Calculated properties

According to DFT-r2SCAN, monoclinic U3NpOs2 (No. 8) has a n(Np 5f) per atom summed over filled states of 4.3, a centroid of the occupied Np 5f PDOS (E_F = 0) of -1.12 eV, a n(Os 5d) per atom summed over filled states of 6.6 and a centroid of the occupied Os 5d PDOS (E_F = 0) of -2.87 eV. According to DFT-HSE06, monoclinic Na3Sr2NpO6 (No. 12) has a calculated E_g (direct) of 3.24 eV.